According to r2SCAN, NaMoO3(IO3) in P21 has an energy above hull of 9 meV/atom, a cohesive energy of 4.22 eV/atom, a density of 4.22 g/cm³ and a formation energy with spin-orbit coupling of -1.437 eV/atom.

According to r2SCAN, TbCoH4 in Cmcm, orthorhombic has a net moment without 4f moments of 0.00 μB per formula unit.

According to r2SCAN, BaMgAlSi2 in I-4m2, tetragonal has a field gradient Vzz (Si) of -4.93 ×10²¹ V/m² and a field gradient's asymmetry (Si) of 0.72.

According to r²SCAN+U, FeRhNbO6 in P42nm, tetragonal has a mean spins with what they induce (Fe) of 4 μB.

According to r2SCAN, Ti2Pd in Cmcm has a mean Bader basin volume (Ti) of 14.0 Å³ and a mean Bader basin volume (Pd) of 20.4 Å³.

According to r2SCAN, Ba2Bi2Si4O13 in C2/c, monoclinic has a shear modulus of 35.0 GPa, a Young's modulus of 89.4 GPa, a Poisson ratio of 0.28, a density of 5.55 g/cm³, a hydrostatic bulk modulus of 63.5 GPa and a universal anisotropy index of 1.4.

According to r2SCAN, BaIn4Sn2 in P42/mnm, tetragonal has an electrons per atom (filled shells, Sn 5s) of 1.5, a band centre from the Fermi level (filled shells, Sn 5s) of -7.11 eV, an electrons per atom (filled shells, Sn 5p) of 2.9 and a band centre from the Fermi level (filled shells, Sn 5p) of -2.73 eV.

According to r2SCAN, EuCmV2O8 in I-4m2, tetragonal has a hole mass (along c) of 4.6 m_e.

According to r2SCAN, V2Se3 in P-1 has a volume of 20.2 Å³/atom.

According to r²SCAN+rVV10, RbAgScCl5 in C2/c has a computed least direct gap of 2.93 eV.

At the r²SCAN+rVV10 level, Rb3Np2PuSe6 in C2/m, monoclinic shows an effective density of valence states at 300 K of 2.4e+20 per cm³, a distance to the next valence band of its spin of 0.03 eV and a distance to the valence top of the other spin of 1.58 eV.

At the r2SCAN level, TiNbPdAu in P4mm, tetragonal shows a formation energy of -0.40 eV/atom.